Task: estimate the r2SCAN meta-GGA result for tetragonal Y₃ScAl₄ [P4/mmm].
Answer: interband ε2 at 3 eV 15 and interband ε2 at 5 eV 4.4

Q: What does r2SCAN meta-GGA give for Sm3InN [Pm-3m]?
A: The interband ε2 at 3 eV is 11 and the interband ε2 at 5 eV is 7.9.

Q: What does r2SCAN meta-GGA give for cubic ZrCo₄Ga [F-43m]?
A: The interband ε2 at 3 eV is 16 and the interband ε2 at 5 eV is 9.5.

Q: What does r2SCAN meta-GGA give for trigonal Ir₂Pt [P-3m1]?
A: The interband ε2 at 3 eV is 16 and the interband ε2 at 5 eV is 5.5.